Relaxed structures from a DFT study of these cases, among others:
- the reaction HF(g) → HF(surface, split or whole) on initially bare InP(110), after adsorbing 0.7 HF per nm²
- the removal of one surface atom as InF(g) on initially bare InP(110), after adsorbing 0.7 HF per nm²
- the removal of one surface atom as In(g) on bare InP(110)
- the reaction HF(g) → HF(surface, split or whole) on initially bare InP(110), after adsorbing 2.0 HF per nm²
- the removal of one surface atom as In(g) on initially bare InP(110), after adsorbing 2.0 HF per nm²
- the removal of one surface atom as InF3(g) on initially bare InP(110), after adsorbing 2.0 HF per nm²
- the reaction HF(g) → HF(surface, split or whole) on initially bare InP(110), after adsorbing 4.1 HF per nm²
- the removal of one surface atom as InF(g) on initially bare InP(110), after adsorbing 4.1 HF per nm²

They can include metastable forms and reference structures, such as a clean host or a free molecule. Learned potentials proposed many of the starting structures, and made any amorphous part.

The surface at one coverage (FHIn30P30), relaxed in r2SCAN+rVV10 with the first 24 atoms held:
62
Lattice="12.4857 0 0 0 11.7716 0 0 0 28" pbc="T T F"
P 2.082 1.655 2
P 6.243 1.657 2.001
P 10.404 1.655 2
P 2.081 7.543 2.002
P 6.243 7.545 2.001
P 10.405 7.543 2.002
In 0 0.414 2.65
In 4.163 0.413 2.651
In 8.323 0.413 2.651
In 0 6.3 2.651
In 4.162 6.301 2.651
In 8.323 6.301 2.651
In 2.083 2.927 4.23
In 6.243 2.928 4.231
In 10.403 2.927 4.23
In 2.08 8.813 4.234
In 6.243 8.815 4.232
In 10.406 8.813 4.234
P 0 4.403 4.308
P 4.162 4.407 4.311
P 8.323 4.407 4.311
P 0 10.293 4.313
P 4.161 10.292 4.313
P 8.325 10.292 4.313
In 0.007 0.005 6.401
In 4.142 0.001 6.404
In 8.334 0.011 6.384
P 2.08 1.511 6.388
P 6.238 1.485 6.361
P 10.41 1.506 6.392
In 0.005 5.877 6.392
In 4.157 5.904 6.393
In 8.325 5.906 6.389
P 2.071 7.391 6.387
P 6.242 7.402 6.4
P 10.417 7.386 6.382
In 6.229 2.991 8.418
P 8.329 10.254 8.437
In 10.418 2.934 8.539
P 0.024 4.386 8.468
P 4.144 4.428 8.489
P 8.335 4.411 8.471
In 2.095 8.812 8.542
In 10.432 8.799 8.535
P 0.009 10.308 8.492
P 4.148 10.317 8.466
In 2.104 2.879 8.571
In 6.2 8.817 8.572
In 8.508 0.319 10.111
In 0.014 6.293 10.116
In 8.319 6.325 10.118
In 0.028 0.425 10.174
In 4.158 6.34 10.154
P 6.218 1.361 10.41
In 3.935 0.053 10.512
P 2.064 1.702 10.828
P 10.433 1.693 10.811
P 10.416 7.537 10.765
P 2.066 7.562 10.786
P 6.252 7.558 10.805
H 6.368 2.242 11.509
F 4.204 10.593 12.035

The surface at one coverage (F3H3In30P30), relaxed in r2SCAN+rVV10 with the first 24 atoms held:
66
Lattice="12.4857 0 0 0 11.7716 0 0 0 28" pbc="T T F"
P 2.082 1.655 2
P 6.243 1.657 2.001
P 10.404 1.655 2
P 2.081 7.543 2.002
P 6.243 7.545 2.001
P 10.405 7.543 2.002
In 0 0.414 2.65
In 4.163 0.413 2.651
In 8.323 0.413 2.651
In 0 6.3 2.651
In 4.162 6.301 2.651
In 8.323 6.301 2.651
In 2.083 2.927 4.23
In 6.243 2.928 4.231
In 10.403 2.927 4.23
In 2.08 8.813 4.234
In 6.243 8.815 4.232
In 10.406 8.813 4.234
P 0 4.403 4.308
P 4.162 4.407 4.311
P 8.323 4.407 4.311
P 0 10.293 4.313
P 4.161 10.292 4.313
P 8.325 10.292 4.313
P 6.242 1.453 6.348
P 10.403 1.461 6.328
In 4.127 0.004 6.407
P 2.078 1.521 6.409
In 0.039 5.898 6.38
In 4.143 5.859 6.423
In 8.308 5.927 6.378
P 2.092 7.402 6.389
P 6.213 7.385 6.383
P 10.422 7.367 6.374
In 0.029 11.766 6.425
In 8.318 11.753 6.427
In 10.427 3.112 8.229
In 6.35 2.876 8.435
P 4.196 4.349 8.495
P 0.087 4.417 8.47
P 8.329 4.477 8.5
In 2.035 8.834 8.536
In 6.221 8.812 8.527
In 10.424 8.802 8.505
P 8.325 10.25 8.467
P 4.132 10.285 8.462
P 12.452 10.34 8.519
In 2.112 2.814 8.65
F 7.912 1.678 9.604
F 10.902 1.717 9.72
F 5.204 1.72 9.8
In 0.009 6.316 10.118
In 4.153 6.291 10.088
In 8.332 6.388 10.145
In 3.902 0.121 10.404
In 12.277 0.201 10.517
In 8.479 11.656 10.574
P 2.091 7.552 10.768
P 6.214 7.561 10.774
P 10.433 7.572 10.777
P 1.919 1.577 10.889
P 6.092 11.492 11.794
H 10.418 10.247 12.215
P 10.397 11.673 12.216
H 6.117 0.766 12.745
H 6.068 10.406 12.695

The surface at one coverage (F6H6In30P30), relaxed in r2SCAN+rVV10 with the first 24 atoms held:
72
Lattice="12.4857 0 0 0 11.7716 0 0 0 28" pbc="T T F"
P 2.082 1.655 2
P 6.243 1.657 2.001
P 10.404 1.655 2
P 2.081 7.543 2.002
P 6.243 7.545 2.001
P 10.405 7.543 2.002
In 0 0.414 2.65
In 4.163 0.413 2.651
In 8.323 0.413 2.651
In 0 6.3 2.651
In 4.162 6.301 2.651
In 8.323 6.301 2.651
In 2.083 2.927 4.23
In 6.243 2.928 4.231
In 10.403 2.927 4.23
In 2.08 8.813 4.234
In 6.243 8.815 4.232
In 10.406 8.813 4.234
P 0 4.403 4.308
P 4.162 4.407 4.311
P 8.323 4.407 4.311
P 0 10.293 4.313
P 4.161 10.292 4.313
P 8.325 10.292 4.313
P 2.107 1.45 6.305
P 2.054 7.335 6.306
In 4.21 0.014 6.396
In 12.476 0.015 6.424
P 6.294 1.464 6.366
P 10.415 1.503 6.403
In 8.287 5.845 6.436
In 4.172 5.9 6.423
In 12.439 5.896 6.392
P 10.355 7.348 6.367
P 6.233 7.388 6.403
In 8.361 11.73 6.437
In 2.081 2.992 8.309
In 2.081 8.878 8.309
P 4.23 4.369 8.442
P 12.419 10.256 8.443
In 6.265 2.86 8.489
P 8.368 4.308 8.477
P 0.038 4.515 8.524
In 10.384 8.746 8.489
P 8.281 10.193 8.478
P 4.125 10.399 8.524
In 10.521 2.895 8.55
In 6.128 8.78 8.55
F 0.614 1.567 9.119
F 3.548 7.451 9.118
F 3.012 2.032 10.009
F 1.151 7.92 10.01
In 0.162 0.006 10.463
In 8.368 5.749 10.548
In 4.001 5.89 10.462
In 8.281 11.635 10.548
In 3.838 0.16 10.553
P 6.164 1.294 10.565
P 10.397 1.282 10.599
In 0.326 6.048 10.552
P 6.251 7.167 10.598
P 10.485 7.18 10.566
H 10.292 2.104 11.746
H 6.298 2.184 11.659
H 6.354 7.989 11.746
H 10.35 8.07 11.66
H 2.156 4.16 11.896
H 2.003 10.048 11.902
F 8.375 4.363 11.979
F 8.272 10.251 11.98
P 2.183 5.557 12.194
P 1.979 11.445 12.196

The surface at one coverage (F9H9In30P30), relaxed in r2SCAN+rVV10 with the first 24 atoms held:
78
Lattice="12.4857 0 0 0 11.7716 0 0 0 28" pbc="T T F"
P 2.082 1.655 2
P 6.243 1.657 2.001
P 10.404 1.655 2
P 2.081 7.543 2.002
P 6.243 7.545 2.001
P 10.405 7.543 2.002
In 0 0.414 2.65
In 4.163 0.413 2.651
In 8.323 0.413 2.651
In 0 6.3 2.651
In 4.162 6.301 2.651
In 8.323 6.301 2.651
In 2.083 2.927 4.23
In 6.243 2.928 4.231
In 10.403 2.927 4.23
In 2.08 8.813 4.234
In 6.243 8.815 4.232
In 10.406 8.813 4.234
P 0 4.403 4.308
P 4.162 4.407 4.311
P 8.323 4.407 4.311
P 0 10.293 4.313
P 4.161 10.292 4.313
P 8.325 10.292 4.313
In 4.167 0.019 6.389
In 8.33 0.019 6.407
P 2.078 1.493 6.362
P 6.246 1.495 6.385
P 10.417 1.494 6.375
In 4.173 5.863 6.425
In 8.309 5.882 6.407
In 12.477 5.886 6.404
P 2.089 7.346 6.356
P 6.237 7.379 6.38
P 10.395 7.353 6.351
In 0.008 11.767 6.411
In 2.042 2.98 8.431
In 10.375 2.996 8.431
In 6.286 8.922 8.409
P 0.016 10.236 8.436
P 4.145 10.287 8.437
P 4.17 4.371 8.488
P 8.27 4.396 8.464
P 12.461 4.436 8.497
In 2.094 8.775 8.459
In 10.412 8.778 8.465
P 8.392 10.316 8.464
In 6.234 2.865 8.569
In 4.102 0.085 10.41
P 1.945 1.389 10.418
P 10.378 1.538 10.526
P 2.16 7.215 10.482
P 10.318 7.211 10.471
P 6.248 7.552 10.55
In 12.298 11.618 10.54
P 6.345 1.219 10.555
In 4.411 5.79 10.582
In 8.085 5.796 10.573
In 12.476 5.839 10.623
In 8.617 11.477 10.727
F 6.243 4.61 11.052
F 10.614 10.429 11.194
H 10.324 8.125 11.55
H 6.191 2.137 11.621
H 2.018 2.218 11.56
H 2.14 8.109 11.578
H 6.319 8.449 11.641
H 10.448 2.372 11.662
F 1.269 4.498 11.904
F 3.288 10.53 11.903
H 2.336 4.594 12.032
F 11.233 4.604 12.039
F 0.996 10.474 11.99
H 2.106 10.517 11.967
F 3.54 4.66 12.129
F 8.946 4.673 12.132
H 10.161 4.664 12.105
F 7.789 10.279 12.069

The surface at one coverage (F12H12In30P30), relaxed in r2SCAN+rVV10 with the first 24 atoms held:
84
Lattice="12.4857 0 0 0 11.7716 0 0 0 28" pbc="T T F"
P 2.082 1.655 2
P 6.243 1.657 2.001
P 10.404 1.655 2
P 2.081 7.543 2.002
P 6.243 7.545 2.001
P 10.405 7.543 2.002
In 0 0.414 2.65
In 4.163 0.413 2.651
In 8.323 0.413 2.651
In 0 6.3 2.651
In 4.162 6.301 2.651
In 8.323 6.301 2.651
In 2.083 2.927 4.23
In 6.243 2.928 4.231
In 10.403 2.927 4.23
In 2.08 8.813 4.234
In 6.243 8.815 4.232
In 10.406 8.813 4.234
P 0 4.403 4.308
P 4.162 4.407 4.311
P 8.323 4.407 4.311
P 0 10.293 4.313
P 4.161 10.292 4.313
P 8.325 10.292 4.313
P 2.091 1.421 6.31
P 10.408 1.452 6.343
P 6.223 7.344 6.348
P 10.402 7.411 6.346
P 6.271 1.457 6.355
In 8.347 5.921 6.383
In 12.448 5.887 6.436
P 2.064 7.35 6.354
In 4.189 11.74 6.423
In 8.337 11.735 6.448
In 12.481 11.749 6.444
In 4.143 5.866 6.458
In 2.036 3.014 8.258
In 6.382 3.044 8.35
P 8.442 4.484 8.449
In 1.927 8.804 8.425
In 6.27 8.874 8.359
In 10.409 2.823 8.471
P 4.186 4.312 8.498
P 12.455 4.403 8.489
In 10.475 8.759 8.505
P 4.112 10.232 8.497
P 8.345 10.28 8.555
P 12.471 10.415 8.637
F 12.202 7.496 9.058
F 8.944 1.657 9.557
F 2.079 1.383 9.695
F 6.248 1.353 9.711
F 11.674 1.683 9.76
F 2.222 7.221 9.815
F 6.525 7.32 9.804
F 9.506 7.468 9.859
In 0.533 5.959 10.418
In 7.855 0.044 10.508
In 4.156 0.065 10.454
In 8.011 5.912 10.486
In 0.483 0.165 10.606
F 6.382 4.405 10.784
F 2.033 4.496 10.964
In 4.212 4.81 11
F 2.401 10.913 11.19
F 5.914 10.904 11.161
P 4.208 2.215 11.813
H 4.967 7.458 11.891
H 11.196 7.549 11.966
H 0.67 8.048 12.289
H 3.048 7.011 12.485
H 5.328 1.986 12.644
P 12.314 6.938 12.604
H 9.754 11.672 12.712
H 11.465 1.435 12.806
H 3.185 1.994 12.762
P 4.355 6.541 12.791
H 8.481 7.508 12.84
P 8.441 0.414 12.892
P 8.603 6.092 12.893
P 0.297 0.932 12.963
H 7.911 10.91 13.23
H 7.241 5.908 13.262
H 12.346 11.439 13.442
